At the PBEsol level, Si: silicon with 3 O and 1 H added, in charge state +1, structure 23d2fc shows an energy change from the start of -0.87 eV.